Q: What does TASK give for a Si dangling bond (backed by three C) with Sb in place of the Si near the interface of nitrided SiO2 on the polar faces of 4H-SiC (0.7 Å into the 4H-SiC from interface 1, the Si face, (0001), of 4H-SiC against nitrided SiO2) (remark: one site in one model; shallow levels aren't counted)?
A: The lowest-energy charge state throughout the 4H-SiC gap is 0.00 e.